Simulation summary

When Ni₂PtFe₂Mn in P4mm is calculated with PBEsol (remark: not the ground state), the calculated bandgap energy is 0.00 eV.
We ran HSE06 on Co₂CuSrF₈(0 1 0) surface in Cmmm (10.8 Å thick film) and found that its calculated bandgap energy is 2.03 eV.
We ran LDA on NiRuY₂ in P4/mmm and found that its calculated bandgap energy is 0.00 eV.
We ran mBEEF on K2HSBr in P21/m and found that its calculated bandgap energy is 4.41 eV.
We ran HSE06 on AuNbZr₂(1 1 0) surface in P4/mmm (9.7 Å thick film) and found that its calculated bandgap energy is 0.00 eV.
When YbLaSe₂S in Cmc2₁ is calculated with HSEsol (remark: 4f levels left out), the calculated bandgap energy is 1.23 eV.
When AgPdPtB(112̄0) surface in R3m (4.6 Å thick film) is calculated with HSE06, the calculated bandgap energy is 0.00 eV.
When LiRbO in Pnma is calculated with EV93, the calculated bandgap energy is 3.13 eV.
We ran r2SCAN+D3(BJ) on Ga₂PSb(0 1 0) surface in Cm (10.2 Å thick film) and found that its calculated bandgap energy is 0.97 eV.
We ran HISS+SOC on CsPbBr3 in Cmcm and found that its calculated bandgap energy is 3.08 eV.
We ran LDA on Sr4Al2InPbBi8 in Pmm2 and found that its calculated bandgap energy is 0.00 eV.
When a (101) thin film of Fe₈N (~8 Å thick, outermost Fe replaced by Mn) is calculated with HSE06, the calculated bandgap energy is 0.00 eV.
We ran OFR2 on ZnFe₂MnN in P4/mmm and found that its calculated bandgap energy is 0.00 eV.
We ran HSE03 on InNiRh₂B in P4/mmm and found that its calculated bandgap energy is 0.00 eV.
When a (010) thin film of strontium tungstate (~12 Å thick, indexed on the ordered crystal's axes) is calculated with TASK, the calculated bandgap energy is 4.84 eV.
We ran HSE06 on NiCoAs(1 1 0) surface in F4̄3m (9.5 Å thick film) and found that its calculated bandgap energy is 0.00 eV.